Calculated properties

When Ti3Zn2Ga in P4/mmm (+0.75% biaxial strain in the (001) plane) is calculated with AM05, the N(E) within ~0.2 eV of E_F is 0.951 states/eV per atom, the energy difference ΔE with respect to the unstrained lattice is 0.717 meV per atom and the average in-plane normal stress (+ tensile, − compressive) is 0.935 GPa.